Formula & Space group & System & Functional & Remark & Result \\
\hline
Cs$_{3}$Rb$_{2}$CuSb$_{2}$ & #166 & - & DFT (r2SCAN) & - & bulk modulus B$_{0}$ 15 GPa \\
La$_{3}$RhAl$_{3}$Sn$_{2}$ & #189 & - & hybrid DFT (HSE06) & - & calculated band-gap energy 0.00 eV \\
Ba$_{2}$Ca$_{4}$Bi$_{3}$F$_{2}$ & #139 & neutral V$_\text{Bi}$ center (9-fold site), 33-site supercell & r²SCAN+SOC & - & electronic density of states near the Fermi level (within about 0.4 eV) 0.564 states/eV per atom \\
Sc$_{5}$IrZn$_{4}$(101) surface & #123 & 12.8-Å-thick slab & DFT (r2SCAN) & - & E$_{surf}$ 1.66 J/m2 \\
CeS$_{2}$ & #129 & I$_\text{S}$ center (8-fold site), on 1 of 16 sublattice sites & DFT-PBEsol & - & electronic density of states near the Fermi level (within about 0.4 eV) 3.046 states/eV per atom; spin polarization near the Fermi level 26.08 %; largest on-site spin moment 0.351 μB \\
Hf$_{6}$CuTe$_{2}$ & #189 & - & DFT-PBEsol & without LO-TO splitting & top zone-centre optical mode 234 cm^-1 \\
MoFeRh14 & P4/mmm & neutral Rh vacancy (site 1 of 5), 32-atom cell, from the pure elements & optPBE-vdW & doubtful: it includes the strain energy of another functional's geometry & formation energy E$_{f}$ 1.55 eV \\
Ag$_{4}$HgGe$_{2}$S$_{7}$ & #9 & Si$_\text{Ge}$ center (site 1 of 2), on 1 of 4 sublattice sites & PET-OMAD-S (machine-learned potential) & - & substitution energy -0.91 eV \\
In4NP2As & Pm & neutral As-on-N antisite, 32-atom cell, from the pure elements & DFT (LDA) & doubtful: it includes the strain energy of another functional's geometry & formation energy E$_{f}$ -1.56 eV \\
Mg$_{2}$Ga$_{3}$AlO$_{8}$ & #12 & neutral V$_\text{O}$ center (next to 2 Ga and 2 Mg), 28-atom supercell, elemental reference states & DFT-PBEsol & - & formation energy E$_{f}$ 5.02 eV \\
MoN & #159 & Mg$_\text{Mo}$ center (site 1 of 2), on 1 of 24 sublattice sites & optB88-vdW & - & electronic density of states near the Fermi level (within about 0.4 eV) 0.400 states/eV per atom \\
stannite Cu$_{2}$HgGeS$_{4}$ & - & Ni$_\text{Hg}$ center, on 1 of 4 sublattice sites & DFT-PBEsol & doubtful: the moment doesn't fit the electron count, so bands are partly filled on this k-mesh & calculated occupied-unoccupied gap 0.000 eV \\
ScPd$_{6}$Ga$_{2}$(110) surface & #12 & 7.7-Å-thick slab & PET-OMAD-S (machine-learned potential) & - & E$_{surf}$ 1.40 J/m2 \\
In8TeS2Se5 & - & sheet & DFT (r2SCAN) & doubtful & valence band maximum below the vacuum level 6.10 eV \\
Ir$_{3}$Co$_{4}$ & #44 & - & hybrid DFT (HSE06) & not the ground state & net spin moment 1.32 μB per atom \\
K2NiF4-type Sr$_{2}$TiO$_{4}$ & - & Na$_\text{Ti}$ center, on 1 of 5 sublattice sites & DFT (r2SCAN) & - & total spin magnetic moment of the cell 3 μB; largest on-site spin moment 0.732 μB \\